Crystal & Space group & Case & Functional & Remark & Result \\
\hline
Li$_2$MgSi & F-43m, #216 & - & WC & doubtful: the gap is so narrow that the bands may be crossed or inverted & theoretical minimum direct band gap 2.003 eV \\
K2CdGe & Cmcm & at 2 GPa & rSCAN & doubtful: the gap is so narrow that the bands may be crossed or inverted & theoretical minimum direct band gap 0.397 eV \\
Fr2NiH4 & I4/mmm & - & GGA-PBEsol & - & theoretical minimum direct band gap 1.172 eV \\
monoclinic Zn4TeSSe2 & Cm, monoclinic & -1.2% axial strain in the [010] direction & GGA-PBEsol & - & theoretical minimum direct band gap 0.760 eV \\
ZnTaVO6 & Cm & - & r2SCAN-L & - & theoretical minimum direct band gap 2.225 eV \\
Cd$_2$La$_3$YO$_8$ & Amm2, #38 & - & DD-r2SCANH & - & theoretical minimum direct band gap 2.558 eV; median optical transition energy E$_{med}$ 9.114 eV \\
BaZn$_2$As$_2$ & P-3m1, #164 & -2% biaxial strain in the (0001) plane & HSE & - & theoretical minimum direct band gap 0.953 eV; median optical transition energy E$_{med}$ 3.802 eV \\
C10H12N2O8S2 & P-1 & at 2 GPa & HSE06+D3(BJ) & - & theoretical minimum direct band gap 5.054 eV \\
RbGaBr$_6$ & P1, #1 & - & GW (G₀W₀@r2SCAN) & - & theoretical minimum direct band gap 5.147 eV \\
Al3B5N8 & P-6m2 & at 2 GPa & HSE & doubtful: the cells may differ in a second way, such as a distortion that only some of them made, so their differences needn't come from the stated change & theoretical minimum direct band gap 0.909 eV \\
NaBaHgSb & F-43m, #216 & - & DD-RSH-CAM & - & theoretical minimum direct band gap 1.224 eV \\
Ba3PbS4 & P4/mmm & - & DD-PBE0 & - & theoretical minimum direct band gap 2.269 eV \\
SrAg$_2$GeS$_2$Se$_2$ & P1, #1 & -2% biaxial strain in the (010) plane & HSE & - & theoretical minimum direct band gap 1.251 eV; ΔE vs. the undeformed cell 3.257 meV/atom; ⟨σ$_∥$⟩ (tension positive) -1.008 GPa \\
C2ClNO & P-1 & - & HSE06+D3 & - & theoretical minimum direct band gap 5.211 eV \\
SrZrSbPO$_8$ & Cm, #8 & - & DD-RSH-CAM & - & theoretical minimum direct band gap 7.113 eV \\
Ga$_4$TiO$_8$ & C2/m, #12 & at 6 GPa & GLLB-SC & - & theoretical minimum direct band gap 4.967 eV \\
Ca5S4Se & C2/m & +2.25% shear strain between [001] and [010] & HSE & - & theoretical minimum direct band gap 3.747 eV; ΔE vs. the undeformed cell 1.741 meV/atom; shear component of the stress tensor 1.038 GPa \\
Sb$_4$S$_3$Se$_2$Te & P3m1, #156 & +0.75% uniaxial strain along [1-100] & r²SCAN & - & theoretical minimum direct band gap 0.611 eV \\
TaNbO$_5$ & Pm, #6 & at 2.5 GPa & BLYP & - & theoretical minimum direct band gap 2.242 eV \\
AgNa$_2$VSe$_4$ & I-42m, #121 & on the lattice of KNa2VSe4 & HSE & - & theoretical minimum direct band gap 1.263 eV; hole effective mass (harmonic mean over directions) 0.889 m₀ \\
ordered Sr$_{0.75}$Ca$_{0.25}$S & P4/mmm, #123 & - & DD-RSH-CAM & - & theoretical minimum direct band gap 3.995 eV \\
C$_2$Cl$_4$N$_3$P & Cmcm, #63 & at 4 GPa & evGW0@PBEsol & - & theoretical minimum direct band gap 5.713 eV \\
NaCaCoH$_6$ & F-43m, #216 & on the lattice of NaSrCoH6 & optB88-vdW & - & theoretical minimum direct band gap 1.938 eV \\
Y$_3$ScAl$_4$O$_{12}$ & Pm, #6 & - & r2SCANh & - & theoretical minimum direct band gap 6.410 eV \\